r2SCAN+U run on CoF6Ti (R-3) finished: hole mass (in the ab plane) = 46 m_e, hole mass (along c) = 27 m_e